the reaction Al(hfac)Cl* → Al(hfac)* + Cl* on Al/Cu-terminated η2-CuAl(001) (axes b < c < a) (hfac: hexafluoroacetylacetonate) was studied in rev-vdW-DF2, where its Al-Cl bond length in the transition state (breaking bond) equals 3.28 Å, its imaginary frequency of the transition state (magnitude, rigid slab) equals 20 1/cm, its transition-state net Bader charge of the adsorbate equals -2.19 e and its zero-point energy contribution to the forward activation barrier equals -0.03 eV.